Calculated properties

dissociative ionization of gaseous BaI by electron impact to give Ba + I⁺ + 2 e⁻ by B2GP-PLYP-D3(BJ)//ωB97X-D3(BJ) (remark: not checked against measurements; the neutral has a lower form) -> thermochemical reaction threshold ΔE(0 K) 13.76 eV
gas-phase negative ion formation via e⁻ + MoO2ClBr → MoO2Cl + Br⁻ by PBE0-D3(BJ)//ωB97X-D3(BJ) (remark: not checked against measurements) -> thermochemical reaction threshold ΔE(0 K) 0.35 eV